Calculated properties

lithium magnesium neptunium sulfide (Li<sub>2</sub>Mg<sub>3</sub>NpS<sub>6</sub>) [C2/m] was studied in r²SCAN, where its Np spin moment magnitude (with SOC) equals 2.77 Bohr magnetons.

Within r²SCAN, intermetallic LaY<sub>2</sub>Ni [Cmcm] is found to have a ρλ figure of merit along the worst transport axis of 26.0 ×10⁻¹⁶ Ω m² and a charge-current spin polarization P<sub>j</sub> of 8 %.

Within GW (G₀W₀@r2SCAN), Ag<sub>2</sub>CdSiSe<sub>2</sub>S<sub>2</sub> [C2] is found to have a computed bandgap of 1.85 eV.

copper magnesium tin sulfide (Cu<sub>2</sub>MgSn<sub>3</sub>S<sub>8</sub>) [R-3m] was studied in r²SCAN, where its per-atom electron population of the occupied Cu(3d) states equals 9.7, its occupied Cu 3d band center relative to the valence band maximum equals -1.38 eV, its per-atom electron population of the occupied Sn(5s) states equals 1.2, its occupied Sn 5s band center relative to the valence band maximum equals -8.21 eV, its per-atom electron population of the occupied Sn(5p) states equals 2.0 and its per-atom electron population of the occupied S(3p) states equals 4.8.

Within r²SCAN, neptunium silicide (NpSi) [Cmcm] is found to have a real relative permittivity (n² − k²) at 633 nm of 4.7 and an imaginary permittivity ε″ at 633 nm of 16.

Within r²SCAN, intermetallic Ba<sub>2</sub>Zn<sub>7</sub>In [P-4m2] is found to have a N(E<sub>F</sub>) of 0.70 per eV per atom.

Sr<sub>6</sub>SbAs<sub>2</sub>I<sub>3</sub> [C2/m] was studied in r2SCAN+rVV10, where its energy above hull (E<sub>hull</sub>) equals 7 meV/atom, its cohesion energy equals 3.74 eV atom⁻¹, its density ρ equals 4.44 g/cm^3 and its formation enthalpy with spin-orbit coupling equals -1.652 eV atom⁻¹.

Within r²SCAN, intermetallic Ag<sub>2</sub>SnBi [P4/mmm] is found to have a mean Bader basin volume V<sub>Bader</sub> of Ag of 20.8 Å^3, a mean Bader basin volume V<sub>Bader</sub> of Sn of 23.4 Å^3 and a mean Bader basin volume V<sub>Bader</sub> of Bi of 28.2 Å^3.